Calculated properties

Calculations on rhombohedral Ag3AsSe3 (space group R3c) with PBEsol yield a me* of 0.38 m₀.

With TASK, we obtain for tetragonal Sr4Li3AgTe4F4 (space group I-42m) a me* of 0.42 m₀.